First-principles data

Crystal; Space group; System; Functional; Result
N; C2/c, monoclinic; at 2 gigapascals; HSE06+D3(BJ); cell volume per atom 16.3 Å³ per atom
Ti4AsSbBi2; P2/m; -; DFT-HSE06; ΔHf -0.38 eV/atom
CuTaTiV; Ama2, orthorhombic; -; DFT-r2SCAN; Ta–neighbour distance averaged over the 14 closest atoms 2.857 angstrom
CsFH₂Sr; P4/mmm, tetragonal; +2% (001) biaxial strain; DFT-r2SCAN; "frequency of the lowest Γ-point optical mode (negative values denote imaginary frequencies) 32.12 1/cm; ⟨ε∞⟩ 2.707; static refractive index n(0) averaged over directions 1.645; optical anisotropy Δn (ne − no) -0.017"